Simulation summary

Task: estimate the r²SCAN+SOC result for rhombohedral YHfN2 (R-3m, no. 166).
Answer: calculated band gap 0.00 eV

Q: What does HSE06 give for a slab cut parallel to the (100) plane of Ag5Al3 (~9 Å thick ({103} of the parent tetragonal lattice), outermost Ag replaced by Pd)?
A: The calculated band gap is 0.00 eV.

Task: estimate the HISS+SOC result for Pb2TiSnO6 (Pmm2).
Answer: calculated band gap 3.92 eV

Q: What does HSE06 give for the tetragonal MgPt5Al2 (100) surface (I4/mmm, no. 139) (10.0 Å thick film)?
A: The calculated band gap is 0.00 eV.

Q: What does r2SCAN give for the hexagonal BaPdP (11-20) surface (P63/mmc, no. 194) (4.2 Å thick film)?
A: The calculated band gap is 0.00 eV.

Task: estimate the HSE03+SOC result for the trigonal LaScPd2Ga2 (10-10) surface (P-3m1, no. 164) (11.5 Å thick film).
Answer: calculated band gap 0.00 eV

Task: estimate the optB88-vdW result for the monoclinic Y2PdGe (110) surface (P21/m, no. 11) (10.0 Å thick film).
Answer: calculated band gap 0.00 eV

Q: What does LDA give for MgMn5Se6 (P-62m)?
A: The calculated band gap is 0.00 eV.

Task: estimate the PBEsol result for the tetragonal Pt2CuGa (100) surface (I4/mmm, no. 139) (6.0 Å thick film).
Answer: calculated band gap 0.00 eV

Task: estimate the HSE06 result for orthorhombic Hf6CoPd2 (Amm2, no. 38).
Answer: calculated band gap 0.00 eV

Task: estimate the BEEF-vdW result for monoclinic SbAsP6 (Pm, no. 6).
Answer: calculated band gap 0.00 eV

Task: estimate the r2SCAN result for monoclinic HfZrN2 (C2/m, no. 12).
Answer: calculated band gap 0.00 eV

Task: estimate the HSE06 result for the tetragonal Rh2Pt (100) surface (I4/mmm, no. 139) (8.1 Å thick film).
Answer: calculated band gap 0.00 eV

Q: What does PBEsol give for the tetragonal Ru2CoCuAl2 (110) surface (P4/mmm, no. 123) (8.2 Å thick film)?
A: The calculated band gap is 0.00 eV.

Q: What does r2SCAN give for a (001) film of Mo2Pd3 (about 10 Å thick ({100} on the underlying cubic axes))?
A: The calculated band gap is 0.00 eV.

Task: estimate the HISS result for the tetragonal MgRu2Al3 (101) surface (P4/mmm, no. 123) (11.7 Å thick film).
Answer: calculated band gap 0.00 eV

Q: What does PBEsol give for HgZn3S3Te (P3m1)?
A: The calculated band gap is 0.00 eV.

Task: estimate the r²SCAN+D3(BJ) result for a sheet of Nb3TeI7 (P3m1) (1 layer).
Answer: calculated band gap 0.81 eV

Q: What does HSE06 give for the (001) surface of AgAl8 (I4/mmm) (8.0 Å film)?
A: The calculated band gap is 0.00 eV.

Q: What does HSE06 give for Ni4AgAl5 (P4/mmm)?
A: The calculated band gap is 0.00 eV.

Q: What does N12-SX give for the (010) surface of CsBeBr3 (Cmc21) (14.2 Å film) (remark: doubtful: the cells may differ in a second way, such as a distortion that only some of them made, so their differences needn't come from the stated change)?
A: The calculated band gap is 5.70 eV.

Q: What does HSE06 give for monoclinic RbMn3Cr2S8 (C2/m, no. 12) (remark: doubtful: the run may have ended in a false, metastable or unconverged electronic or spin state)?
A: The calculated band gap is 0.00 eV.

Task: estimate the HSE06 result for the tetragonal WMoGe4 (110) surface (P4/mmm, no. 123) (4.7 Å thick film).
Answer: calculated band gap 0.00 eV

Q: What does HSE06 give for triclinic InAl3Sb2As2 (P1, no. 1)?
A: The calculated band gap is 1.11 eV.